Simulation summary

Calculations on a (100)-oriented cubic perovskite CsF3Yb surface (outermost layer half a layer of CsF, subsurface YbF2) with r²SCAN yield a vacuum work function of 1.8 eV. Calculations on the (010) surface of WAlB (space group Cmcm) (ending in Al over W) with r²SCAN yield a vacuum work function of 3.4 eV. With r²SCAN, we obtain for the (100) surface of beta-brass (CuZn) (outermost layer Zn, subsurface Cu) a vacuum work function of 3.9 eV. Calculations on a (101)-oriented tetragonal Ga2GeLaPt surface (space group I4mm, No. 107) (outermost layer half a layer of La, subsurface Ga) with r²SCAN yield a vacuum work function of 3.0 eV.